Nb2WHfO8 (Cmmm)
functional: DFT-HSE06
volume: 11.8 Å³ per atom

Co4Pd (I4/mmm), (100)-plane biaxial strain: +1.5%
functional: MEAM (force field)
volume: 12.1 Å³ per atom